PdIrNi₂ (space group Pmmm) by r2SCAN + SOC => Ni orbital magnetic moment (spin quantization axis along a) 0.041 Bohr magnetons
FeCo4 (space group I4/mmm) by r2SCAN + SOC => Fe orbital magnetic moment (spin quantization axis along c) 0.050 Bohr magnetons, Fe orbital magnetic moment (spin quantization axis along a) 0.051 Bohr magnetons
SnCrLi₄O₆ (space group C2) by r2SCAN + SOC => orbital magnetic moment of chromium with spins along [0.92 0 1] -0.035 Bohr magnetons
PtCo₅Hf₆ (space group Cmmm) by r2SCAN + SOC => orbital moment μL of Pt for b-axis magnetisation 0.033 Bohr magnetons, Pt orbital magnetic moment (spin quantization axis along a) 0.030 Bohr magnetons
Cr₂Mn₃Te₈ (space group P-3m1) by r2SCAN + SOC => Mn orbital magnetic moment (spin quantization axis along c) 0.049 Bohr magnetons, Mn orbital magnetic moment (spin quantization axis along a) 0.047 Bohr magnetons
BaCoNiP2 (space group I-4m2) by r2SCAN + SOC => Co orbital moment for magnetization along [1 −1 0] 0.047 Bohr magnetons, Co orbital moment for magnetization along [110] 0.047 Bohr magnetons
Al₉Fe₂Ba (space group P6/mmm) by r2SCAN + SOC => Fe orbital magnetic moment (spin quantization axis along c) 0.024 Bohr magnetons, Fe orbital magnetic moment (spin quantization axis along a) 0.034 Bohr magnetons
MnBi₆Se₁₀ (space group R-3m) by r2SCAN + SOC => Mn orbital magnetic moment (spin quantization axis along c) 0.012 Bohr magnetons, Mn orbital magnetic moment (spin quantization axis along a) 0.012 Bohr magnetons
Pt₂Pd₃Mn (space group Cmmm) by r2SCAN + SOC => orbital moment μL of Mn for b-axis magnetisation 0.024 Bohr magnetons, orbital moment μL of Pt for b-axis magnetisation 0.014 Bohr magnetons, Mn orbital magnetic moment (spin quantization axis along a) 0.036 Bohr magnetons, Pt orbital magnetic moment (spin quantization axis along a) -0.002 Bohr magnetons
Sc2Co2Ge (space group C2/c) by r2SCAN + SOC => orbital magnetic moment of scandium with spins along [1 0 −0.38] -0.003 Bohr magnetons, orbital magnetic moment of cobalt with spins along [1 0 −0.38] 0.048 Bohr magnetons
In₂CuRh₄Mn (space group P4/mmm) by r2SCAN + SOC => orbital moment μL of Mn for b-axis magnetisation 0.022 Bohr magnetons, Mn orbital magnetic moment (spin quantization axis along c) 0.025 Bohr magnetons
Fe3CoAl4 (space group P4/mmm) by r2SCAN + SOC => Co orbital magnetic moment (spin quantization axis along c) 0.025 Bohr magnetons, Co orbital magnetic moment (spin quantization axis along a) 0.030 Bohr magnetons
RuBi₂AgO₆ (space group R3) by r2SCAN + SOC => orbital magnetic moment of silver with spins along [−0.46 1 −0.22] 0.002 Bohr magnetons, orbital magnetic moment of ruthenium with spins along [−0.46 1 −0.22] -0.021 Bohr magnetons, orbital magnetic moment of silver with spins along [1 0.91 0.13] 0.003 Bohr magnetons, orbital magnetic moment of ruthenium with spins along [1 0.91 0.13] -0.021 Bohr magnetons
AlMn₃Ti₂ (space group P4/mmm) by r2SCAN + SOC => Ti orbital magnetic moment (spin quantization axis along a) -0.012 Bohr magnetons
Fe₃VZr₂ (space group P6₃/mmc) by r2SCAN + SOC => Zr orbital magnetic moment (spin quantization axis along c) -0.007 Bohr magnetons, V orbital magnetic moment (spin quantization axis along c) -0.038 Bohr magnetons, Fe orbital magnetic moment (spin quantization axis along c) 0.046 Bohr magnetons, Zr orbital magnetic moment (spin quantization axis along a) -0.012 Bohr magnetons, Fe orbital magnetic moment (spin quantization axis along a) 0.045 Bohr magnetons
AgPt₆Mn (space group P4/mmm) by r2SCAN + SOC => Mn orbital magnetic moment (spin quantization axis along c) 0.030 Bohr magnetons, Mn orbital magnetic moment (spin quantization axis along a) 0.031 Bohr magnetons
RuAg₃Br₂F₆ (space group C2/m) by r2SCAN + SOC => orbital magnetic moment of ruthenium with spins along [−0.13 0 1] -0.015 Bohr magnetons, orbital moment μL of Ru for b-axis magnetisation -0.004 Bohr magnetons
SnRhCoSc (space group F-43m) by r2SCAN + SOC => Rh orbital magnetic moment (spin quantization axis along c) 0.017 Bohr magnetons
Co2RhPd (space group P4/mmm) by r2SCAN + SOC => Rh orbital magnetic moment (spin quantization axis along c) 0.062 Bohr magnetons, Pd orbital magnetic moment (spin quantization axis along c) 0.030 Bohr magnetons, Rh orbital magnetic moment (spin quantization axis along a) 0.063 Bohr magnetons, Pd orbital magnetic moment (spin quantization axis along a) 0.037 Bohr magnetons
GdCl₃ (gadolinium trichloride) (space group Cmcm) by r2SCAN + SOC => Gd orbital magnetic moment (spin quantization axis along c) 0.017 Bohr magnetons, orbital moment μL of Gd for b-axis magnetisation 0.016 Bohr magnetons
Fe₅Y₂B₄ (space group Fmmm) by r2SCAN + SOC => Y orbital magnetic moment (spin quantization axis along c) 0.000 Bohr magnetons, Y orbital magnetic moment (spin quantization axis along a) -0.002 Bohr magnetons
MoBr2Cl (space group Pmmn) by r2SCAN + SOC => orbital moment μL of Mo for b-axis magnetisation -0.020 Bohr magnetons, Mo orbital magnetic moment (spin quantization axis along c) -0.025 Bohr magnetons
Fe2Co4Zn2C (space group I4/mmm) by r2SCAN + SOC => Fe orbital magnetic moment (spin quantization axis along c) 0.054 Bohr magnetons, Fe orbital magnetic moment (spin quantization axis along a) 0.050 Bohr magnetons
Sn₂MnSr₂O₈ (space group C2/m) by r2SCAN + SOC => orbital magnetic moment of manganese with spins along [0.89 0.03 1] -0.014 Bohr magnetons